Computed values

At the r²SCAN+U level, monoclinic BaFe(AsO4)2 (C2, no. 5) shows an effective mass of holes at 4° to the a-axis of 2.0 m_e, a hole effective mass along the b axis of 7.9 m_e and a m_h at 4° to the (001) plane normal of 11 m_e. At the r²SCAN level, tetragonal Co4Ni15Zn (P4/mmm, no. 123) shows a D(E_F) of 0.91 per eV per atom.